Compound; Theory; Remark; Formation energy with CH₄(g) and H₂(g) as reference states [eV]
CCHCHCHCC* on Ru(10-15); RPBE//rev-vdW-DF2; the same calculation in rev-vdW-DF2 missed its lab check; 7.06